DFT results

Mg2AuGe [Pmmn] by DFT (r2SCAN) => Mg-site Vzz -0.12 ×10²¹ V/m², EFG asymmetry parameter η at the Mg site 0.55, magnitude of the Mg quadrupole coupling constant 0.564 MHz, highest nuclear quadrupole resonance frequency of magnesium 0.161 MHz, Ge-site Vzz 2.56 ×10²¹ V/m², EFG asymmetry parameter η at the Ge site 0.06
laurionite-type lead hydroxyiodide by r²SCAN shifted to the HSE06 gap => static refractive index n(0) 2.30, high-frequency dielectric constant 5.30, 589 nm refractive index 2.43, long-wavelength birefringence 0.097, birefringence Δn at 589 nm 0.125, Abbe number (νd) 13
Co5Mn [Cmmm] by DFT (r2SCAN) => CIELAB lightness L* 80, colour parameter a* -2, CIELAB b* -1, CIELAB chroma 2
ZrNaCsCl6 [P-31c] by r²SCAN+rVV10 => cesium 5p occupation number per atom 6.0, barycentre of the filled part of the Cs 5p band referenced to the valence band edge Ev -5.61 eV, zirconium 4d occupation number per atom 2.3, chlorine 3p occupation number per atom 5.5, barycentre of the filled part of the Cl 3p band referenced to the valence band edge Ev -1.02 eV
PuNa2SbS4 [P2/m] by DFT (r2SCAN) => magnetization M 0.00 Bohr magnetons per atom
Rb3NpO4(OH)2·3H2O [C2/c] by hybrid DFT (HSE06) => calculated E_gap 3.83 eV
Rb3SiH7 [P4/mbm] by DFT (r2SCAN) => electron effective mass for density of states calculations 0.70 m₀, conduction-band effective DOS at 300 K 1.5e+19 cm⁻³, energy separation between the two lowest conduction bands 1.30 eV, valence-band hole effective mass 1.2 m₀, DOS effective mass m*_DOS (holes) 1.2 m₀, valence band effective density of states Nv at 300 K 3.4e+19 cm⁻³
Hg3AgCl8 [P-1] by r²SCAN+rVV10 => AFM–PM transition temperature TN 25 K, mean-field ordering temperature 59 K, TCW -59 K, magnon band width 31 meV, fastest spin-wave speed 25 km s⁻¹
UK2RbBr6 [R3] by r²SCAN+U => avg. Bader charge (Rb) 0.86 e, avg. Bader charge (K) 0.86 e, avg. Bader charge (U) 2.04 e, avg. Bader charge (Br) -0.77 e
Pd5MgCa4 [P4/mmm] by DFT (r2SCAN) => ħω_p (intraband, unscreened) 4.92 eV, minimum unscreened plasma energy over polarizations 4.60 eV, lowest volume plasmon energy Ep 9.45 eV, localized surface plasmon resonance quality factor −ε1/ε2 at 633 nm 1.4, solar absorptivity of the opaque material 29 %, visible light transmittance of a 10 nm film 48 %
RuInCa2O6 [C2/m] by DFT (r2SCAN) => largest local spin moment inside an integration sphere 1.59 μB
NiPd8Pt2 [C2/m] by DFT (r2SCAN) => absolute local spin moment on Ni including SOC 1.28 μB, absolute local spin moment on Pd including SOC 0.27 μB, absolute local spin moment on Pt including SOC 0.27 μB, net spin moment with SOC 3.81 μB per formula unit
Nb4MoRu3 [Pmmm] by DFT (r2SCAN) => second-order elastic constant C44 93.4 GPa, second-order elastic constant C55 83.6 GPa, second-order elastic constant C66 76.2 GPa
Ba5Sb3 [P63/mcm] by r²SCAN+rVV10 => modulus of rigidity (G) 14.6 GPa, modulus of elasticity 37.5 GPa, Poisson coefficient 0.28, ρ 5.15 g/cc, modulus of hydrostatic compression 27.0 GPa, Ranganathan–Ostoja-Starzewski anisotropy index 1.3 [experiment: density 5.25 g/cm³ (Mn5Si3 type, X-ray diffraction)]
C10H22Cl2CuN2O8S2 [P-1] by r²SCAN+rVV10 => ΔEf -0.18 eV per atom
K3GaS3 [P21/c] by r²SCAN+rVV10 => nearest-neighbour Ga–S distance 2.24 Å, nearest-neighbour K–S distance 3.09 Å